DFT results

With r2SCAN, we obtain for CrPb$_{4}$ (Im$\bar{3}$m) (remark: not the ground state; without LO-TO splitting) a top zone-centre optical mode of 178 cm^-1.
Calculations on Na$_{3}$HgF$_{6}$ (R3) with PBEsol (remark: without LO-TO splitting) yield a top zone-centre optical mode of 401 cm^-1.
With r2SCAN+D3(BJ), we obtain for PCl$_{2}$Br (P1) (remark: without LO-TO splitting) a top zone-centre optical mode of 470 cm^-1.
With PET-OMAD-S (machine-learned potential), we obtain for Ca$_{2}$PCl (R$\bar{3}$m) (remark: without LO-TO splitting) a top zone-centre optical mode of 275 cm^-1.
Calculations on K$_{2}$YO$_{6}$Br (Fm$\bar{3}$m) with r2SCAN+D3(BJ)-ATM (remark: without LO-TO splitting) yield a top zone-centre optical mode of 747 cm^-1.
With PBEsol, we obtain for LiHfPtGa (F$\bar{4}$3m) (remark: without LO-TO splitting) a top zone-centre optical mode of 393 cm^-1.
With r2SCAN, we obtain for K$_{2}$NaInF$_{6}$ (I4/m) (remark: without LO-TO splitting) a top zone-centre optical mode of 514 cm^-1.
Calculations on lead orthosilicate (I4/mmm) with WC (remark: without LO-TO splitting) yield a top zone-centre optical mode of 650 cm^-1.
Calculations on EuMn$_{2}$P$_{2}$ (P$\bar{3}$m1) (on the lattice of EuMn2As2) with r2SCAN (remark: doubtful; without LO-TO splitting) yield a top zone-centre optical mode of 253 cm^-1.
Calculations on La$_{2}$ZrScGe$_{2}$ (Immm) (at 4 GPa) with r2SCAN (remark: without LO-TO splitting) yield a top zone-centre optical mode of 252 cm^-1.
Calculations on HfTiZn2 (Fm-3m) with r2SCAN (remark: without LO-TO splitting) yield a top zone-centre optical mode of 225 cm^-1.
Calculations on CoSn (P21/m) with PBEsol (remark: doubtful: it relaxed to a cell whose proportions differ from the given one's by over 8%; without LO-TO splitting) yield a top zone-centre optical mode of 273 cm^-1.
Calculations on ZnHgS$_{2}$ (P3m1) with HSE06 (remark: without LO-TO splitting) yield a top zone-centre optical mode of 331 cm^-1.
Calculations on InLaYAl (F$\bar{4}$3m) with PET-MAD-S 1.6 (machine-learned potential) (remark: without LO-TO splitting) yield a top zone-centre optical mode of 183 cm^-1.
Calculations on Ag$_{4}$Zn (Immm) with LDA (remark: without LO-TO splitting) yield a top zone-centre optical mode of 193 cm^-1.
Calculations on InAl$_{3}$As$_{4}$ (Pm) with PBEsol (remark: without LO-TO splitting) yield a top zone-centre optical mode of 359 cm^-1.